Computed values

Formula & Space group & Case & Functional & Remark & Complex binding energy (positive means attraction) for C$_{\mathrm{O}}$ (q = +3) + Cu$_{\mathrm{i}}$ (q = +1) → (C$_{\mathrm{O}}$–Cu$_{\mathrm{i}}$) (q = +4) [eV] \\
\hline
monoclinic HfO2 & P21/c & C on O's site next to interstitial Cu & r²SCAN & the host may rearrange around C_O–Cu_i(+4); a level of C_O–Cu_i may be missing & 0.11 \\